{"formula": "ordered Hf0.5Zr0.5O2", "sg": "#7", "case": "N-on-O substitution, polar orthorhombic phase, alternating Hf and Zr (001) planes, -1 charge state, 4-fold coordinated O site, C1 symmetry", "xc": "PBEsol at r2SCAN's lattice", "mean separation of the defect's nitrogen atom from 2 neighbouring hafnium atoms [angstrom]": 2.131}